At the HSE06 level, the (11-20) surface plane of Mg2STe in R3m (film 8.5 angstroms in thickness) shows a surface energy σ of 0.33 J/m^2.
At the HSE06 level, the (10-10) surface of Hf3AuCu2Zn3 in P-62m (12.0 Å film) shows an average DOS within approximately ±0.2 eV of the Fermi level of 0.509 states/eV per atom.
According to PBE0, KTl2F7 in Cmmm has a calculated bandgap energy of 4.66 eV.
According to HSE06, a Ga atom occupying a Mg lattice site (GaMg) in MgZnSn2As4 in I-4 (on 1 of 5 sublattice sites) has a calculated largest eigenvalue gap in the neighborhood of the Fermi level of 0.750 eV and a calculated gap between the highest occupied and lowest unoccupied levels of 0.000 eV.
According to r²SCAN, the (11-20) surface plane of SrZnBiH in P3m1 (film 11.2 angstroms in thickness) has an ionization potential (IP) of 4.36 eV.
According to OFR2, CdHgSeTe in Pmc21 has a calculated gap between the highest occupied and lowest unoccupied levels of 0.075 eV.
According to PBEsol, a (110) film of Ti3RhPt2 (t_film ≈ 8 Å, surface ∥ parent {110}_tet) has an average DOS within approximately ±0.2 eV of the Fermi level of 1.359 states/eV per atom.
At the r²SCAN+rVV10 level, a neutral Pd vacancy (VPd) (site 1 of 5) in Pd12NiSn3 in P4/mmm (32-atom host supercell, chemical potentials taken from the elemental phases) shows a ΔE_f of 0.95 eV.
At the SOGGA level, Sc4HfNi5 in P4/mmm (remark: doubtful: it includes the strain energy of another functional's geometry) shows an E_f of -0.46 eV atom⁻¹.
At the HSE06 level, the (1 0 0) surface plane of Sc2ZrIn in I4/mmm (film 6.6 angstroms in thickness) shows an average DOS within approximately ±0.2 eV of the Fermi level of 1.084 states/eV per atom.
According to PBEsol+D3(BJ), a neutral I vacancy (VI) in LiIO3 in P3 (30-atom host supercell, chemical potentials taken from the elemental phases) (remark: doubtful: it includes the strain energy of another functional's geometry) has a ΔE_f of 7.19 eV.
According to r²SCAN+rVV10, the (0 1 0) surface plane of MgPb3S3Se in Cm (film 6.1 angstroms in thickness) has a surface energy σ of 0.70 J/m^2.
According to r²SCAN, LaZrNi8B2 in P6/mmm has an average DOS within approximately ±0.4 eV of the Fermi level of 0.573 states/eV per atom.
At the r²SCAN+rVV10 level, the (1 1 0) surface plane of Mg2Rh in I4/mmm (film 6.7 angstroms in thickness) shows a calculated bandgap energy of 0.00 eV.
According to EAM (force field), Ta5W4 in I4/mmm (remark: without LO-TO splitting) has an ω_max(Γ) of 179 cm^-1.
According to LDA, the (0 1 0) surface plane of Ti2AgAl3 in Cmmm (film 18.6 angstroms in thickness) has an average DOS within approximately ±0.2 eV of the Fermi level of 0.675 states/eV per atom.